At the RPBE//rev-vdW-DF2 level, the reaction H2O2* → 2 OH* on Mo(110) precovered with 1.7 PhEt per nm² (1.75 nm² cell, PhEt: ethylbenzene) (remark: the search may have missed a lower arrangement of the layer; no saddle, as the path falls straight to the products; a reactant or product has no intact minimum) shows an energy of the highest point on the proposed reaction path with respect to the isolated adsorbed products of 4.70 eV and an apparent barrier along the proposed path, referenced to the gas-phase reactant of 0.04 eV.